{"formula": "V3Te4Se2", "sg": "C2/m", "xc": "r2SCAN+rVV10", "magnetic polarization J [T]": 0.24, "spin polarization at the Fermi level [%]": 31}